Simulation summary

V3MnIr4 [#65] was studied in PBEsol, where its net magnetic moment equals 0.1 μB per atom.
Within PBEsol, Heusler Co2MnGa [#225] (-0.8% uniaxial strain along [110]) is found to have a density of 9.040 g/cm³, a mean distance to the nearest neighbour of 2.432 Å, a shortest distance from Ga to its first shell of neighbours of 2.432 Å, a longest distance from Ga to its first shell of neighbours of 2.441 Å and a mean transverse strain of 0.259 %.